DFT results

Within r2SCAN+rVV10, the reaction Al-O + HCl → Al-Cl + H-O of one molecule with one Al-O bond in amorphous Al3O3N (at one 1.76 Å bond picked as typical, with the attacked Al bonded to 2 O and 2 N, and the leaving O to 3 Al at angles of 93° and 137° to the bond) (remark: this method missed its lab check on reaction energies; a learned potential made the glass; other bonds change too; the search is unsure in glasses with a metal; the attacked bond doesn't fully break) is found to have a reaction free energy (25 °C, 1 bar of each gas) of 2.58 eV, a reaction free energy (400 °C, 1 bar of each gas) of 3.20 eV and a reaction free energy (900 °C, 1 bar of each gas) of 4.00 eV.

Within r2SCAN+rVV10, the reaction In-O + H2S → In-SH + H-O of one molecule with one In-O bond in amorphous In2O3 (at one 2.14 Å bond picked as typical, with the attacked In bonded to 6 O, and the leaving O to 3 In at angles of 100° and 118° to the bond) (remark: this method missed its lab check on reaction energies; a learned potential made the glass; other bonds change too; the search is unsure in glasses with a metal; the molecule falls apart with no barrier; the attacked bond doesn't fully break) is found to have a reaction free energy (25 °C, 1 bar of each gas) of 3.17 eV, a reaction free energy (400 °C, 1 bar of each gas) of 3.86 eV and a reaction free energy (900 °C, 1 bar of each gas) of 4.73 eV.

Within r2SCAN+rVV10, the reaction Si-O + NH3 → Si-NH2 + H-O of one molecule with one Si-O bond in a-SiO2 after densification (one representative site, d(Si–O) = 1.61 Å, ∠Si–O–Si = 148°, attacked Si bound to 4 O, leaving O to 2 Si) (remark: this method missed its lab check on reaction energies; the glass is a bond-switching model; other bonds change too) is found to have a reaction free energy (25 °C, 1 bar of each gas) of 1.91 eV, a reaction free energy (400 °C, 1 bar of each gas) of 2.55 eV and a reaction free energy (900 °C, 1 bar of each gas) of 3.35 eV.

Within r2SCAN+rVV10, the reaction In-O + NH3 → In-NH2 + H-O of one molecule with one In-O bond in amorphous InGaZnO4 (at one 2.13 Å bond picked as typical, with the attacked In bonded to 5 O, and the leaving O to 1 Ga, 2 Zn and 1 In at angles of 110°, 114° and 116° to the bond) (remark: this method missed its lab check on reaction energies; a learned potential made the glass; other bonds change too; the search is unsure in glasses with a metal) is found to have a reaction free energy (25 °C, 1 bar of each gas) of 2.09 eV, a reaction free energy (400 °C, 1 bar of each gas) of 2.74 eV and a reaction free energy (900 °C, 1 bar of each gas) of 3.56 eV.

The reaction Sn-O + H2 → Sn-H + H-O of one molecule with one Sn-O bond in ZnSnO3 glass (site: one bond selected for low TS energy, length: 1.96 Å, attacked Sn neighbours: 5 O, leaving O neighbours: 2 Zn + 1 Sn, angles to the bond at O: 104°, 124°) was studied in r2SCAN+rVV10 (remark: this method missed its lab check on reaction energies; a learned potential made the glass; the search is unsure in glasses with a metal; reducing the cations instead may be far more favourable; the attacked bond doesn't fully break; the energy may include a settling of the glass), where its reaction free energy (25 °C, 1 bar of each gas) equals 0.90 eV, its reaction free energy (400 °C, 1 bar of each gas) equals 1.40 eV and its reaction free energy (900 °C, 1 bar of each gas) equals 2.07 eV.

The reaction Si-O + H2 → Si-H + H-O of one molecule with one Si-O bond in Si4O5N2 glass (scission of a representative 1.65 Å bond, with 2 O and 2 N around the attacked silicon and 2 Si subtending 139° at the leaving oxygen) was studied in r2SCAN+rVV10 (remark: this method missed its lab check on reaction energies; a learned potential made the glass), where its reaction free energy (25 °C, 1 bar of each gas) equals 2.59 eV, its reaction free energy (400 °C, 1 bar of each gas) equals 3.07 eV and its reaction free energy (900 °C, 1 bar of each gas) equals 3.71 eV.

The reaction Hf-N + HCl → Hf-Cl + H-N of one molecule with one Hf-N bond in Hf2Si2O5N2 glass (local geometry of one 2.01 Å bond selected for an energetically low transition state: target Hf linked to 3 O and 2 N, outgoing N to 4 Hf with back bonds at 96°, 103° and 151° to the reacting bond) was studied in r2SCAN+rVV10 (remark: this method missed its lab check on reaction energies; a learned potential made the glass; other bonds change too; the search is unsure in glasses with a metal; the molecule falls apart with no barrier; the attacked bond doesn't fully break), where its reaction free energy (25 °C, 1 bar of each gas) equals -0.62 eV, its reaction free energy (400 °C, 1 bar of each gas) equals -0.01 eV and its reaction free energy (900 °C, 1 bar of each gas) equals 0.78 eV.

Within r2SCAN+rVV10, the reaction W-O + NH3 → W-NH2 + H-O of one molecule with one W-O bond in WO3 glass (one representative site, d(W–O) = 1.93 Å, ∠W–O–W = 109°, attacked W bound to 6 O, leaving O to 2 W) (remark: this method missed its lab check on reaction energies; a learned potential made the glass; its cells are open ones, with large voids; the search is unsure in glasses with a metal; the attacked bond doesn't fully break) is found to have a reaction free energy (25 °C, 1 bar of each gas) of 0.56 eV, a reaction free energy (400 °C, 1 bar of each gas) of 1.17 eV and a reaction free energy (900 °C, 1 bar of each gas) of 1.94 eV.

The reaction B-O + H2S → B-SH + H-O of one molecule with one B-O bond in borophosphosilicate glass with three B and two P to 14 Si (modelled as Si28B6P4O75) (at one 1.37 Å bond picked for a low transition state, with the attacked B bonded to 3 O, and the leaving O to 1 B and 1 Si at an angle of 127° to the bond) was studied in r2SCAN+rVV10 (remark: this method missed its lab check on reaction energies; the glass is a bond-switching model), where its reaction free energy (25 °C, 1 bar of each gas) equals 0.96 eV, its reaction free energy (400 °C, 1 bar of each gas) equals 1.56 eV and its reaction free energy (900 °C, 1 bar of each gas) equals 2.32 eV.

Within r2SCAN+rVV10, the reaction Mg-O + NH3 → Mg-NH2 + H-O of one molecule with one Mg-O bond in MgSiO3 glass (attack at Mg in 6-fold O coordination, breaking a typical 2.19 Å bond to O, which has 1 Si and 3 Mg nearest neighbors and bond angles of 90°, 90° and 99° with that bond) (remark: this method missed its lab check on reaction energies; a learned potential made the glass; other bonds change too; the search is unsure in glasses with a metal) is found to have a reaction free energy (25 °C, 1 bar of each gas) of 1.75 eV, a reaction free energy (400 °C, 1 bar of each gas) of 2.38 eV and a reaction free energy (900 °C, 1 bar of each gas) of 3.16 eV.